Computed values

| Crystal | Space group | System | Theory | Result |
|---|---|---|---|---|
| Cs2AuCl | Cmcm | - | WC | calculated smallest direct gap 0.670 eV |
| Y3InO | Pm-3m | - | DFT-PBEsol | density of states within about 0.2 eV of the Fermi level 0.550 states/eV per atom; shear modulus (Hill average) 52.98 GPa; Young's modulus (Hill average) 132.8 GPa; elastic constant C11 160.9 GPa; elastic constant C12 54.17 GPa; elastic constant C44 52.72 GPa |
| Sc2ZrN3 | Immm | - | DFT-r2SCAN | density of states within about 0.2 eV of the Fermi level 0.184 states/eV per atom; Drude plasma energy (mean over directions) 5.599 eV; resistivity times mean free path, ρλ (mean over directions) 13.64 10⁻¹⁶ Ω m² |
| Al2Te5 | Cmc21 | biaxially strained by +2% in the (001) plane | r2SCAN+D3(BJ) | volume 33.8 Å³ per atom |